(V_O + N) near the interface of monolayer WS2 with an overlying amorphous HfO2 film, 1.1 Å into the amorphous HfO2 from interface 1
functional: HISS
remark: one site in one model; the same calculation in HSE06 missed its lab check
thermodynamic charge transition level ε(+1/-1) relative to the valence band maximum of monolayer WS2: 1.81 eV